First-principles data

1. amorphous InGaZnO4 with a low mass density of 4.75 g cm⁻³, Ga atom (with a share of the trapped electrons; neighbours O at 1.82, 1.91 and 2.03 Å; nearest metal Zn at 2.49 Å; 2.35 Å from the defect) at an O vacancy (charge 0; the missing O was bonded to 2 Ga and 1 Zn; nearest metals Ga at 2.1 Å, Ga at 2.4 Å, Zn at 2.6 Å, In at 3.6 Å and In at 3.6 Å): LAK on r2SCAN geometries (remark: such values missed their lab check; a learned potential made the glass) ⁷¹Ga C_Q -27.6 MHz, quadrupolar asymmetry parameter η_Q 0.64